DFT results

Q: What does DFT (PBEsol) give for antifluorite CMg2 (-2.25% biaxial strain in (001), no Poisson relaxation)?
A: The conduction-band effective mass is 0.26 m_e.

Task: estimate the DFT (LDA) result for In2GaTeSe2 in Cm.
Answer: orientationally averaged effective hole mass (harmonic average) 0.148 m_e

Task: estimate the DFT (LDA) result for NbSbTi2 in P4/mmm (remark: doubtful: it includes the strain energy of another functional's geometry).
Answer: ΔEf -0.37 eV per atom

Task: estimate the DD-PBE0+SOC result for Bi2C15O15W3 in P-1 (under an applied pressure of 1.5 GPa).
Answer: theoretical direct gap Eg,dir 2.809 eV

Task: estimate the DFT (r2SCAN) result for Ta3Mo2Rh in P4/mmm.
Answer: theoretical energy band gap 0.00 eV

Q: What does DFT (PBEsol) give for Ba2MgP2 in Cmc2_1?
A: The theoretical direct gap Eg,dir is 1.078 eV.

Task: estimate the SCAN result for BiPSr2Zn in Cmc2_1 (under an applied pressure of 4 GPa).
Answer: theoretical energy band gap 0.00 eV

Q: What does DFT (r2SCAN) give for BaCu2Se2 in Pnma (-1.2% biaxial strain in the (001) plane)?
A: The maximum first-shell bond length around copper is 2.704 angstrom and the strain along the (001) plane normal is 0.835 %.

Task: estimate the PET-OMat-S (machine-learned potential) result for Ag2Au8NbV in P4/mmm.
Answer: average volume per atom 17.5 Å³ per atom

Q: What does r²SCAN+D4 give for C28H12F4N4O2S2 in P-1 (under an applied pressure of 2 GPa)?
A: The theoretical direct gap Eg,dir is 0.402 eV.

Task: estimate the OFR2 result for AlC2V4Zn in P-6m2 (+3% uniaxial deformation along [1-100]).
Answer: average DOS within approximately ±0.2 eV of the Fermi level 0.594 states/eV per atom

Task: estimate the DFT (r2SCAN) result for CdPb5S3Se3 in P4/mmm.
Answer: ΔEf -0.66 eV per atom